Computed values

According to LAK on r2SCAN geometries, an O atom (neighbours Zn at 1.92 Å (which has 4 O), Zn at 2.03 Å (4 O), In at 2.09 Å (6 O), In at 2.28 Å (6 O); 1.77 Å from the defect) at an O vacancy (charge +2; the missing O was bonded to 1 In, 1 Ga and 2 Zn; nearest metals Zn at 1.6 Å, In at 2.3 Å, Zn at 2.3 Å, Ga at 2.7 Å and In at 3.4 Å) in a-InGaZnO4 obtained at a quenching rate of 270 K ps⁻¹ (remark: such values missed their lab check; a learned potential made the glass; the sign means little, as η is near 1) has a ¹⁷O QCC (C_Q) of 1.84 MHz and an asymmetry η_Q of the quadrupole coupling tensor of 0.85.
At the r²SCAN level, a complex of silicon incorporated on the hafnium sublattice and tin incorporated on the hafnium sublattice in monoclinic HfO2 (defect charge of 0) (remark: such values missed their lab check, which had only other elements) shows an initial-state chemical shift of the hafnium 4f binding energy for one atom 3.1 Å from the centre of the defect, referenced to the perfect lattice of 0.18 eV, an initial-state chemical shift of the hafnium 4f binding energy for one atom 4.1 Å from the centre of the defect, referenced to the perfect lattice of -0.04 eV and an initial-state chemical shift of the hafnium 4f binding energy for one atom 5.2 Å from the centre of the defect, referenced to the perfect lattice of 0.42 eV.
At the CCSD(T)//ωB97X-D3(BJ) level, the dissociative (e,2e) ionization of gas-phase Ni(CO)(PH3) to PH3⁺ and neutral Ni(CO) (remark: not checked against measurements; some of this molecule's thresholds have a large triples correction) shows a 0 K thermochemical limit for the reaction of 11.36 eV.
At the harmonic transition-state theory on optB88-vdW//rev-vdW-DF2 level, the reaction CHC* + O* → C2* + OH* on Ru(10-11) (remark: the same calculation in rev-vdW-DF2 missed its lab check on barriers) shows a log10(k_f/s⁻¹) at 200 °C, per site at unit coverages of -2.4, a log10(k_f/s⁻¹) at 300 °C, per site at unit coverages of 0.3, a log10(k_f/s⁻¹) at 400 °C, per site at unit coverages of 2.2 and a log10 of the reverse rate coefficient in s⁻¹ per surface site at 300 °C, for unit coverages of the reacting species of 8.9.
At the RPBE ΔSCF on r2SCAN+rVV10 geometries level, an O atom (bonded to C; O-C 1.14 Å; one of 3 alike) of intact adsorbed Mo(CO)6 on pristine Ir(111) (surface concentration Γ = 0.98 nm⁻²) (remark: not checked against measurements; at best metastable, as a reacted form is lower; a charge-transfer final state, so the main line may lie higher) shows an O 1s XPS chemical shift (work function of the adsorbate-free surface added) from O bound to C in gas-phase molybdenum hexacarbonyl of -2.07 eV.
According to RPA+rSE@PBEsol//r2SCAN+rVV10, MeOH adsorbed on amorphous SiO2 with 4.1 OH per nm² (not dissociated, surface concentration 0.69E14 cm-2) (remark: the same calculation in CCSD(T)-corrected RPA+rSE missed its lab check; one small patch, and a learned potential made the glass; the surface is metastable, as it has a lower form) has an energy of adsorption, negative when adsorption is favorable of -0.86 eV.
According to r²SCAN, ZnO (hexagonal, P63mc) with 2.78% In occupancy on the Zn site (1.2×10²¹ cm⁻³) (periodic neutral impurities, r2SCAN lattice of the undoped host, spin-orbit coupling neglected) (remark: the same calculation in HSE06 missed its lab check) has an ε_F − ε_v of 2.292 eV, a doping-induced increase in optical bandgap of 1.197 eV, an electron optical effective mass of 0.480 mₑ and an unscreened free-carrier plasma energy of 1.84 eV.
At the RPBE level, S diffusion along the Σ11 (113)[1-10] symmetric tilt grain boundary in fcc Cu (remark: the same calculation in r2SCAN missed its lab check) shows a ΔE_sub of S relative to the most stable S state there of 0.00 eV, a substitutional sulfur–copper vacancy pair energy relative to the most stable sulfur state there of 0.40 eV and a ΔE_int for S (interstitial or interstitialcy, relative to the most stable S state there) of 0.47 eV.
According to ωB97M-V//ωB97X-D3(BJ), gaseous Co(OAc)2 (name: bis(acetato)cobalt) has a Co 3d weight in the excess-electron MO of the rearranged anion of 64 %, a Co 4s weight in the excess-electron MO of the rearranged anion of 29 %, an O 2p weight in the excess-electron MO of the rearranged anion of 5 % and a spatial extent (rms radius) of the excess-electron orbital in the anion at its rearranged geometry of 1.3 angstrom.
At the rev-vdW-DF2//r2SCAN+rVV10 level, an inhibitor layer of thiophene (bound by thiophene → C4H4S*) on bare Mo(110) surface (simulation cell cross-section 1.54 nm²) (remark: r2SCAN+rVV10 missed its lab check on layers' densities and losses) shows an incremental reaction energy per molecule from 0 to 0.7 molecules per nm² of -4.17 eV, an incremental reaction energy per molecule from 0.7 to 1.3 molecules per nm² of -4.15 eV and an incremental reaction energy per molecule from 1.3 to 2 molecules per nm² of -4.05 eV.
According to r2SCAN ΔSCF on r2SCAN+rVV10 geometries, an O atom (bonded to C, and to Ti of the surface; O-C 1.23 Å, O-surface Ti 2.11 Å) of intact adsorbed Mo(CO)6 on pristine TiN (100) facet (surface concentration Γ = 0.86 nm⁻²) (remark: its lab check passed, but had no case like this) has a binding energy of the O 1s photoemission line (zero at the Fermi level, calibrated using one measured line) of 531.80 eV.
According to r²SCAN, an O atom (of a hydroxyl; neighbours Ga at 1.97 Å (which has 5 O), Ga at 1.99 Å (6 O); H at 0.970 Å; 0.97 Å from the defect) at interstitial H (charge +1; as a hydroxyl; nearest metals Ga at 2.5 Å, Ga at 2.5 Å, Ga at 2.7 Å, Ga at 3.3 Å and Ga at 3.5 Å) in a-In-Ga-O (cation ratio In:Ga = 1:2) (remark: not checked against measurements; a learned potential made the glass; without the cell's charged background, about 0.2 eV higher per unit of positive charge; with the core hole its sign may differ) has an initial-state O 1s core-level binding energy shift relative to the O average in the defect-free film of 0.85 eV and a ΔE_B(O 1s, initial state) with respect to the same site in the defect-free cell of 1.49 eV.
At the RPBE level, the (41-53) twin boundary of WC (WC structure) (remark: not checked against measurements) shows a work of separation (W_sep) of 3.71 J m-2.
According to optB88-vdW//rev-vdW-DF2, adsorbed MoOCl3 on tetragonal MoSi2(112) (Si termination, 12.1 O/nm² preadsorbed) (cell cross-section 1.24 nm^2) (remark: the same calculation in rev-vdW-DF2 missed its lab check on clean surfaces; the surface itself rearranges; it may split as it lands; the layer has a lower arrangement that the search missed; may include a further rebuilding of the surface) has an E_ad (negative = bound) of -0.81 eV.
According to r2SCAN ΔSCF on HSE06 geometries, an Al atom (bonded to 3 N at 1.92 to 1.93 Å; 0.0 Å from the defect's centre; 0.7 Å into the Al0.25Ga0.75N from the interface at the metal face (0001) of Al0.25Ga0.75N) at an Al dangling bond (backed by three N) (charge 0; spin moment 1 μB; 0.7 Å into the Al0.25Ga0.75N from the interface at the metal face (0001) of Al0.25Ga0.75N) in a stack of Si3N4 on the polar planes of Al0.25Ga0.75N (remark: atoms' shifts narrowly missed their lab check; one small model of the interface; the mean of any spin-split line; the frozen core made Al's shifts 12% off in test molecules) has a defect-induced shift in the Al 2p binding energy of the same atom of 0.10 eV.
At the r2SCAN+rVV10 level, a pseudomorphic Au film on monolayer WSe2 (remark: this method missed its lab check on wetting) shows an incremental formation energy per atom of layer 1 vs. unstrained bulk metal (negative values indicate wetting) of 1.50 eV, a formation energy per atom of monolayer 2 relative to the unstrained bulk metal of 0.15 eV, a formation energy per atom of monolayer 3 relative to the unstrained bulk metal of -0.01 eV, a difference in surface energy between the 1 ML-covered and clean substrate, film atoms referenced to the bulk metal of 2.55 J m-2 and a cohesive energy per atom of the first monolayer on the substrate, including film–substrate bonding, vs. free atoms (positive = bound) of 2.32 eV.